harmonic transition-state theory on RPBE//rev-vdW-DF2 run on reaction Me-amd* + O* → CH3NC(CH3)NCH2* + OH* on Ru(10-11), Me-amd: N,N'-dimethylacetamidinate finished: log10 of the forward reaction rate per site in s⁻¹ at unit coverages and 200 °C = -2.8, log10 of the forward reaction rate per site in s⁻¹ at unit coverages and 300 °C = -0.1, log10 of the forward reaction rate per site in s⁻¹ at unit coverages and 400 °C = 1.9, log10(k_rev/s⁻¹) at 300 °C, per site at unit coverages = 0.1
harmonic transition-state theory on r2SCAN+rVV10//rev-vdW-DF2 run on reaction MoO2Cl2* + Si* → MoO2Cl* + SiCl* on Mo(110) precovered with 16.9 Si per nm², in-plane cell area 1.12 nm² (remark: the same calculation in rev-vdW-DF2 missed its lab check on clean surfaces' barriers; the surface itself rearranges; the layer rearranges into a higher form than its reference, and a lower one may exist; a ligand has nearly left the adsorbed molecule) finished: log10 of the forward reaction rate per site in s⁻¹ at unit coverages and 200 °C = 4.0, log10 of the forward reaction rate per site in s⁻¹ at unit coverages and 300 °C = 5.5, log10 of the forward reaction rate per site in s⁻¹ at unit coverages and 400 °C = 6.5